Computed values

Task: estimate the HSEsol result for Ca2La4Pd3Pt3 (I4/mmm, #139).
Answer: density of states within about 0.4 eV of the Fermi energy 0.461 states/eV per atom

Task: estimate the HSE06 result for MgY2InO (P4/mmm, #123).
Answer: density of states within about 0.4 eV of the Fermi energy 0.411 states/eV per atom and frequency of the highest optical mode at Γ in the computed cell 375.6 cm-1

Q: What does HSE12+SOC give for TiW2N3 (P63mc) (on the lattice of TiNb2N3)?
A: The density of states within about 0.4 eV of the Fermi energy is 0.366 states/eV per atom.

Task: estimate the r²SCAN result for ordered ZrSi0.25Ge0.75 (Pm, #6).
Answer: density of states within about 0.4 eV of the Fermi energy 0.291 states/eV per atom, frequency of the highest optical mode at Γ in the computed cell 337.6 cm-1 and excess enthalpy over a mechanical mixture of Pnma ZrSi and Pnma ZrGe 4.298 meV atom⁻¹

Task: estimate the PBEsol result for Ta2NbAu6 (R-3m, #166).
Answer: density of states within about 0.4 eV of the Fermi energy 0.338 states/eV per atom, G_Hill 74.82 GPa, isotropic Young's modulus in the Voigt–Reuss–Hill (VRH) scheme 201.0 GPa, frequency of the highest optical mode at Γ in the computed cell 188.8 cm-1, excess enthalpy over a mechanical mixture of P6/mmm NbAu2 and P6/mmm TaAu2 -1.617 meV atom⁻¹ and νH 0.343

Q: What does r2SCAN+D3(BJ) give for WV3S8 (P-6m2, #187) (on the lattice of WMo3S8)?
A: The density of states within about 0.4 eV of the Fermi energy is 0.201 states/eV per atom, the spin polarization near EF is -54.43 % and the largest on-site spin moment is 0.964 Bohr magnetons.

Task: estimate the SG4 result for Sc4HfTiIr6 (C2/m, #12).
Answer: density of states within about 0.4 eV of the Fermi energy 0.484 states/eV per atom and excess enthalpy over a mechanical mixture of Cmmm Sc2HfIr3 and Cmmm Sc2TiIr3 4.347 meV atom⁻¹

Task: estimate the optB88-vdW result for Ag2CuAuSb2 (P-4m2, #115).
Answer: density of states within about 0.4 eV of the Fermi energy 0.320 states/eV per atom and excess enthalpy over a mechanical mixture of P4/nmm AgCuSb and P4/nmm AgAuSb 6.579 meV atom⁻¹

Q: What does WC give for In2Ge2Te7 (Fd-3m, #227)?
A: The density of states within about 0.4 eV of the Fermi energy is 0.852 states/eV per atom.

Q: What does PBEsol give for LaRh2PdB (P4/mmm, #123)?
A: The density of states within about 0.4 eV of the Fermi energy is 0.214 states/eV per atom and the frequency of the highest optical mode at Γ in the computed cell is 603.1 cm-1.

Q: What does WC give for hexagonal cobaltous sulfide?
A: The density of states within about 0.4 eV of the Fermi energy is 0.821 states/eV per atom.

Q: What does revTPSS give for Ta2ZrN3 (Ima2, #46) (on the lattice of Ta2NbN3)?
A: The density of states within about 0.4 eV of the Fermi energy is 0.245 states/eV per atom.

Q: What does PBEsol give for Nb4Co5Ir3 (P2/m, #10)?
A: The density of states within about 0.4 eV of the Fermi energy is 1.415 states/eV per atom, the spin polarization near EF is -4.78 % and the frequency of the highest optical mode at Γ in the computed cell is 357.1 cm-1.

Task: estimate the HISS result for GaBAsSb (P3m1) (remark: doubtful).
Answer: density of states within about 0.4 eV of the Fermi energy 0.056 states/eV per atom

Task: estimate the optB86b-vdW result for Sc2SiO2 (I4/mmm).
Answer: density of states within about 0.4 eV of the Fermi energy 0.254 states/eV per atom

Q: What does SOGGA give for LaZnIn2 (C2/m, #12)?
A: The density of states within about 0.4 eV of the Fermi energy is 0.492 states/eV per atom.

Task: estimate the r2SCAN+rVV10 result for Sc4TiVNi6 (C2/m, #12) (at 10 GPa).
Answer: density of states within about 0.4 eV of the Fermi energy 0.726 states/eV per atom

Task: estimate the HSE06 result for SnGe2Sb2Te6 (R3m, #160) (at 2 GPa).
Answer: density of states within about 0.4 eV of the Fermi energy 0.178 states/eV per atom

Task: estimate the r²SCAN result for ordered Sc2In0.5Ga0.5 (Amm2, #38).
Answer: density of states within about 0.4 eV of the Fermi energy 1.109 states/eV per atom and frequency of the highest optical mode at Γ in the computed cell 258.1 cm-1

Q: What does PBEsol give for Hf2Zr4TiVN4 (Imm2, #44)?
A: The density of states within about 0.4 eV of the Fermi energy is 0.520 states/eV per atom and the frequency of the highest optical mode at Γ in the computed cell is 568.7 cm-1.

Task: estimate the rVV10 result for Y3ScO (Pm-3m).
Answer: density of states within about 0.4 eV of the Fermi energy 1.204 states/eV per atom

Q: What does r²SCAN give for Zr4CN (Cmmm)?
A: The density of states within about 0.4 eV of the Fermi energy is 0.559 states/eV per atom.

Q: What does PBEsol give for VW (P-3m1) (3 + 3 superlattice)?
A: The density of states within about 0.4 eV of the Fermi energy is 0.901 states/eV per atom, the direction-averaged Drude plasma frequency is 6.906 eV, the ħω_p,ab is 7.193 eV, the intraband plasma frequency ωp (E ∥ c) is 6.292 eV, the direction-averaged resistivity scaling figure of merit (ρ0λ) is 6.391 10⁻¹⁶ Ω m² and the basal-plane ρλ is 5.819 10⁻¹⁶ Ω m².

Q: What does PBEsol give for Ba2Ru4Ge2AsP (Amm2, #38)?
A: The density of states within about 0.4 eV of the Fermi energy is 0.475 states/eV per atom, the G_Hill is 51.66 GPa, the isotropic Young's modulus in the Voigt–Reuss–Hill (VRH) scheme is 126.7 GPa, the frequency of the highest optical mode at Γ in the computed cell is 394.7 cm-1, the νH is 0.227 and the speed of sound (longitudinal, polycrystalline) is 4.348 km s⁻¹.